{"compound": "BiSbTe3", "space_group": "R3m", "system": "2D sheet, 2 layers", "method": "PBEsol+D3(BJ)", "electron affinity χ [eV]": 4.47}
{"compound": "stishovite (silica)", "space_group": "P42/mnm", "system": "(110) facet, 8.8 Å film", "method": "HSE06@PBE", "electron affinity χ [eV]": 3.44, "expt.": "SiO2 (amorphous): electron affinity = 0.9 eV (298 K)"}
{"compound": "Cd4IBr5Cl2", "system": "2D sheet", "method": "PBE0@PBE", "remark": "doubtful", "electron affinity χ [eV]": 3.11}
{"compound": "ordered CdS0.75Te0.25", "space_group": "R-3m", "system": "(11-20) facet, 7.8 Å film", "method": "r2SCAN", "electron affinity χ [eV]": 4.62}
{"compound": "PbBr2", "space_group": "Pnma", "system": "sheet, 1 layer", "method": "HSE06@PBE", "electron affinity χ [eV]": 3.97}
{"compound": "Al2CO", "space_group": "P-6m2", "system": "(11-20) surface, 8.6 Å film", "method": "rSCAN", "electron affinity χ [eV]": 2.58}
{"compound": "antimony selenide", "space_group": "Pnma", "system": "2D sheet, 1 layer", "method": "LDA", "electron affinity χ [eV]": 4.55, "expt.": "Sb2Se3 (Pnma): electron affinity = 4.15 eV"}
{"compound": "Sb6Se2Te7", "space_group": "C2/m", "system": "2D sheet, 2 layers", "method": "HSE06", "electron affinity χ [eV]": 4.35}
{"compound": "wurtzite gallium phosphide", "system": "(11-20) facet, 3.9 Å film", "method": "PBE", "electron affinity χ [eV]": 3.79, "expt.": "GaP (cubic, F-43m): electron affinity = 4 eV"}
{"compound": "TiSiC2", "space_group": "P3m1", "system": "(11-20) facet, 6.5 Å film", "method": "PBEsol", "electron affinity χ [eV]": 3.48}
{"compound": "Na2PdC2", "space_group": "P-3m1", "system": "(11-20) surface, 8.9 Å film", "method": "LDA", "electron affinity χ [eV]": 3.39}
{"compound": "GaAl2P3", "system": "film with its surfaces parallel to the (010) planes, about 12 Å thick ({110} on the underlying cubic axes), with Sb for the outermost P", "method": "HSE06@PBE", "electron affinity χ [eV]": 3.85}
{"compound": "Cd3SSeTe", "space_group": "Cm", "system": "(010) facet, 4.3 Å film", "method": "AM05", "electron affinity χ [eV]": 3.43}
{"compound": "Y2Si3N4O3", "space_group": "P-421m", "system": "(100) surface, 11.5 Å film", "method": "PBEsol", "electron affinity χ [eV]": 2.96}
{"compound": "Sn3GeS4Se4", "system": "sheet", "method": "HSEsol", "remark": "doubtful", "electron affinity χ [eV]": 5.51}
{"compound": "SnCd2F6", "space_group": "I4/mmm", "system": "(100) facet, 5.9 Å film", "method": "HSE06@PBE", "electron affinity χ [eV]": 3.79}